HfZr3O8 (Pmm2), V substituting for Zr (site 2 of 2), 1 in 6 by r2SCAN => total magnetic moment per cell 1 μ_B, maximum atom-resolved spin moment 0.971 μ_B